- 3C-SiC, complex of substitutional oxygen on the carbon site and substitutional phosphorus on the silicon site (O_{C}–P_{Si}), most stable configuration of each charge state: r²SCAN (remark: the pair may not be bound; not checked against measurements) lowest of the three principal elastic dipole components, charge +3, Fermi level pinned to the VBM (positive = lattice dilation) -6.1 eV, second-largest principal value of the elastic dipole tensor Pij at q = +3 with the Fermi level at the valence band edge (positive sign for expansion) -6.1 eV, highest elastic dipole principal value for the defect with charge +3, Fermi level at the top of the valence band (expansion positive) 7.7 eV
- monoclinic HfO2 in P21/c, Ru on Hf's site, in its lowest form at each charge: r²SCAN (remark: the supercell may bias an open shell's anisotropy; not checked against measurements) lowest of the three principal elastic dipole components, charge -1, Fermi level pinned to the VBM (positive = lattice dilation) -5.4 eV, second-largest principal value of the elastic dipole tensor Pij at q = -1 with the Fermi level at the valence band edge (positive sign for expansion) 0.3 eV, highest elastic dipole principal value for the defect with charge -1, Fermi level at the top of the valence band (expansion positive) 4.1 eV